r²SCAN+rVV10 run on Cl-terminated Si0.5Ge0.5(100)-(2×1) surface with one Cl per dimer atom, etch step (*Ge)(*Si)(*SiCl)GeCl + Cl(g) → (*Ge)(*SiCl)GeCl2 + *Si• (Cl• breaking the Ge-Si back bond, from the Ge side), at a site where one Ge atom starts bonded to Cl at 2.16, Si at 2.41, Si at 2.47, Ge at 2.44 Å, 1.22 nm² cell (remark: one random arrangement of the alloy; without the halogen atom's spin-orbit coupling) finished: zero-point correction to the adsorption energy before reaction = 0.01 eV
r²SCAN run on vacant Ge site near the interface between a SiO2 layer and the underlying Si0.5Ge0.5(001) held at the in-plane lattice constant of Si, d_int = 6.2 Å in Si0.5Ge0.5 (interface #2), 1NN shell: 2 Ge, 2 Si (remark: one site in one model; not converged with the cell's size; the same calculation in HSE06 missed its lab check) finished: transition level above valence band of Si0.5Ge0.5 (-1/-2) = 0.29 eV
harmonic transition-state theory on RPBE//rev-vdW-DF2 run on surface reaction ZrI4* + AlH3* → AlH3I* + ZrI3* on Al-terminated D0_23-ZrAl3(110) finished: log10 of the forward rate constant in s⁻¹ (200 °C, per site at unit coverages) = 4.0, log10 of the forward rate constant in s⁻¹ (300 °C, per site at unit coverages) = 5.5, log10 of the forward rate constant in s⁻¹ (400 °C, per site at unit coverages) = 6.5, log10 of the backward rate constant in s⁻¹ (300 °C, per site at unit coverages) = 7.1
binary-encounter-Bethe (BEB) theory on G0W0 levels//ωB97X-D3(BJ) run on gaseous GaCl2(NEt2), name: dichloro(diethylamido)gallium (remark: not checked against measurements) finished: electron-impact ionization rate coefficient (Maxwellian electrons, kT = 2 eV) = 4.7e-16 m³/s, electron-impact ionization rate coefficient (Maxwellian electrons, kT = 3 eV) = 4.1e-15 m³/s, electron-impact ionization rate coefficient (Maxwellian electrons, kT = 5 eV) = 2.9e-14 m³/s, electron-impact ionization rate coefficient (Maxwellian electrons, kT = 10 eV) = 1.6e-13 m³/s
ωB97M-V//r²SCAN+rVV10 run on SiHMe3 adsorbed on fluorinated wurtzite ZnO(10-10), with 11.9 F per nm², undissociated, 0.75 molecules/nm² (remark: not checked against measurements; the surface is metastable, as it has a lower form) finished: adsorption energy (negative if bound) = -0.64 eV
r²SCAN+rVV10 with HSE06 band edges run on ordered AlSb0.75As0.25 (space group P-43m), W in an interstitial position, ordered alloy, under the most favorable growth conditions for the defect, Δμ_W = 0 eV relative to the elemental phase (remark: a lower state may be missing; an unsure finite-size correction; not checked against measurements) finished: formation energy with Fermi level at valence band top (charge +3) = 2.73 eV
r²SCAN run on layered hexagonal (held flat) Al0.67Sc0.33N with Y on 16.7% of the cation sites, clamped to the wurtzite phase's (0001) plane at -2% biaxial strain, one quasi-random Al24Sc16Y8N48 cell (remark: not checked against measurements) finished: energy relative to the wurtzite film = 294.7 meV per formula unit
r²SCAN on HSE06 geometries run on monoclinic HfO2 (space group P21/c), La on Hf's site next to W on Hf's site, charge +2, spin 1/2, about C1 symmetry, nucleus: O with 3 Hf at 2.04 to 2.14 Å, 2.83 Å from the atom with the most spin finished: net spin on the atom (in its Voronoi cell) = 0.020 electrons
LDA on r²SCAN+rVV10 geometries run on a free-standing (001) film of 6 cation layers cut from monoclinic (P21/c) Hf0.5Zr0.5O2, Hf and Zr in alternate planes, 2×1 cell, bare, doped with 1 Be for Hf and 1 O vacancy per 53 Å² cell, dopants in the second cation layer at the face with the lower vacuum level before doping (remark: the same calculation in r2SCAN+rVV10 missed its lab check) finished: segregation energy from the film's middle (negative if favorable) = -0.805 eV per Be
r²SCAN+rVV10 run on rock salt GaN with Be on 4.17% of the cation sites and Ti on 4.17% of the cation sites, stress-free, one quasi-random Ga44Be2Ti2N48 cell finished: effective coordination number of N = 5.7, mean bond length of N = 2.081 Å
harmonic transition-state theory on optB88-vdW//rev-vdW-DF2 run on Ta(CH3)3(NH2)Cl2_ad + H_ad → Ta(CH3)2(NH2)Cl2_ad + CH4_ad on TaN(10-11) (ε phase, N-terminated) (remark: the same calculation in rev-vdW-DF2 missed its lab check on barriers; a bond is so stretched that an adsorbate may be little more than its pieces; a pose with a barely broken bond is lower; the barrier may be far too high, as the path may not begin at the reactant's lowest pose; the path may not begin at the reactant's pose; no saddle, as the path falls straight to the products) finished: log10 of the forward rate constant in s⁻¹ (200 °C, per site at unit coverages) = -2.6, log10 of the forward rate constant in s⁻¹ (300 °C, per site at unit coverages) = 0.1, log10 of the forward rate constant in s⁻¹ (400 °C, per site at unit coverages) = 1.9
r²SCAN+rVV10 run on Ge(100)-(2×1)-H phase with all dimers doubly occupied as H–Ge–Ge–H, band of the rock of CH3 bonded to N (mixed with the rock of CH3 bonded to C; the lower in wavenumber of 2 such; 2 modes per cell) at the reacting site after the step Ge-H* + Hf(NEtMe)4 → Ge-NEtMe* + HfH(NEtMe)3, computational cell 1.3 nm² in area (remark: the product may have lower forms) finished: share of the named motion in the band = 54 %